Simulation summary

Formula & Space group & System & Functional & Remark & Result \\
\hline
TaSi7C8 & Cm & - & vdW-DF-cx & - & density of states within about 0.4 eV of the Fermi level 0.165 states/eV per atom \\
Sr2Mg2ZnAu3Ga4 & Cm & - & r²SCAN & - & density of states within about 0.4 eV of the Fermi level 0.325 states/eV per atom; energy of mixing from SrMgZn2Ga2 and SrMgAu2Ga2 in the P-3m1 structure 0.991 meV/atom \\
Ag2Cu & P-3m1 & neutral silver-on-copper antisite (12-fold site), periodic cell with 36 atoms & SOGGA & - & density of states within about 0.4 eV of the Fermi level 0.283 states/eV per atom \\
LaPdCd & P31m & - & GGA-PBEsol & - & density of states within about 0.4 eV of the Fermi level 0.699 states/eV per atom \\
TaMoC2 & P-3m1 & boron substitutional on carbon, sublattice concentration 1/18 & rMS-RPBEl & - & density of states within about 0.4 eV of the Fermi level 0.587 states/eV per atom \\
HfTiSi & P31m & vanadium substitutional on titanium, sublattice concentration 1/9 & HSE06 & - & density of states within about 0.4 eV of the Fermi level 0.367 states/eV per atom \\
BaCaCuO3 & C2/m & - & HSE06 & - & density of states within about 0.4 eV of the Fermi level 0.090 states/eV per atom \\
C15 YbRh2 & - & neutral rhodium-on-ytterbium antisite, periodic cell with 24 atoms & HSEsol & - & density of states within about 0.4 eV of the Fermi level 0.781 states/eV per atom; spin polarisation near the Fermi level -9.06 %; largest spin moment on one atom 1.119 μB \\
rhombohedral MoB2 & - & hafnium substitutional on molybdenum, sublattice concentration 1/8 & r2SCAN+SOC & - & density of states within about 0.4 eV of the Fermi level 0.258 states/eV per atom \\
Y2Au3Ga4Al & C222 & zinc substitutional on gallium (site 3 of 3), sublattice concentration 1/12 & vdW-DF3-opt2 & - & density of states within about 0.4 eV of the Fermi level 0.394 states/eV per atom \\
HfTa5N6 & P-3m1 & phosphorus substitutional on nitrogen (site 3 of 3), sublattice concentration 1/24 & r2SCAN+SOC & - & density of states within about 0.4 eV of the Fermi level 0.292 states/eV per atom \\
Au3CuIn2 & P4mm & lead substitutional on indium (next to 6 Au and 4 Cu), sublattice concentration 1/8 & MS-B86bl & - & density of states within about 0.4 eV of the Fermi level 0.317 states/eV per atom \\
Ba2LiAg3Ge4 & P-4m2 & - & r²SCAN & - & density of states within about 0.4 eV of the Fermi level 0.496 states/eV per atom \\
Fe3CoPd4 & C2/m & - & r²SCAN & - & density of states within about 0.4 eV of the Fermi level 0.596 states/eV per atom; spin polarisation near the Fermi level -59.30 %; largest spin moment on one atom 3.346 μB \\
Hf4VS9Te & P3m1 & - & HSE06+D3(BJ) & - & density of states within about 0.4 eV of the Fermi level 0.070 states/eV per atom; spin polarisation near the Fermi level 50.33 %; largest spin moment on one atom 1.726 μB \\
Cr2GaC MAX phase & P63/mmc & - & r2SCAN-L & - & density of states within about 0.4 eV of the Fermi level 0.886 states/eV per atom \\
PdTl6 & P4/mmm & - & GGA-PBEsol & - & density of states within about 0.4 eV of the Fermi level 0.460 states/eV per atom \\
β-PdCu & - & molybdenum substitutional on copper, sublattice concentration 1/16 & GGA-PBEsol & doubtful & density of states within about 0.4 eV of the Fermi level 0.559 states/eV per atom \\
Pd2AgCu5 & I4/mmm & - & HSE12 & - & density of states within about 0.4 eV of the Fermi level 0.213 states/eV per atom \\
YIn7P8 & Fmmm & two solute atoms near each other & HSE06 & - & density of states within about 0.4 eV of the Fermi level 0.346 states/eV per atom \\
famatinite (Cu3SbS4) & - & nitrogen substitutional on sulfur, dopant: N, 6.25% & r²SCAN & - & density of states within about 0.4 eV of the Fermi level 0.321 states/eV per atom \\
Ag5Al & Cmmm & neutral silver vacancy (site 3 of 3), periodic cell with 36 atoms & BEEF-vdW & - & density of states within about 0.4 eV of the Fermi level 0.305 states/eV per atom \\
MnHfAs2 & P-3m1 & phosphorus substitutional on arsenic (next to 3 Hf and 3 Mn), sublattice concentration 1/16 & optPBE-vdW & - & density of states within about 0.4 eV of the Fermi level 0.448 states/eV per atom; spin polarisation near the Fermi level -16.66 %; net spin moment of the cell 29.61 μB; largest spin moment on one atom 3.595 μB \\
Ba2CaMnO6 & Fm-3m & ruthenium substitutional on manganese, sublattice concentration 1/4 & r²SCAN & - & density of states within about 0.4 eV of the Fermi level 0.698 states/eV per atom; spin polarisation near the Fermi level 66.04 %; net spin moment of the cell 5.003 μB; largest spin moment on one atom 2.295 μB \\
Ca2Zn4In3Ga & P-4m2 & neutral calcium-on-indium antisite (5-fold site), periodic cell with 30 atoms & r2SCAN+D3(BJ)-ATM & - & density of states within about 0.4 eV of the Fermi level 0.329 states/eV per atom \\
Mg2TiPd9 & P4/mmm & neutral palladium vacancy (site 2 of 4), periodic cell with 48 atoms & optB88-vdW & - & density of states within about 0.4 eV of the Fermi level 0.808 states/eV per atom \\
marcasite-type RuN2 & - & - & rMGGAC & - & density of states within about 0.4 eV of the Fermi level 0.393 states/eV per atom \\
PtZn3 & C2/m & neutral platinum-on-zinc antisite (site 3 of 3), periodic cell with 32 atoms & BEEF-vdW & - & density of states within about 0.4 eV of the Fermi level 0.314 states/eV per atom \\
Sr2Au2Bi & P4/mbm & platinum substitutional on gold, sublattice concentration 1/12 & HISS & - & density of states within about 0.4 eV of the Fermi level 0.417 states/eV per atom \\
Pt8Au & I4/mmm & neutral nitrogen interstitial, periodic cell with 27 atoms & OFR2 & - & density of states within about 0.4 eV of the Fermi level 1.268 states/eV per atom \\
YRh2Ga2 & Cmme & tin substitutional on gallium (4-fold site), sublattice concentration 1/12 & r2SCAN+SOC & - & density of states within about 0.4 eV of the Fermi level 0.474 states/eV per atom \\
TiNiAl5 & P4/mmm & Ag substituting for Ni, 1 in 4 & GGA-PBEsol & - & density of states within about 0.4 eV of the Fermi level 0.509 states/eV per atom \\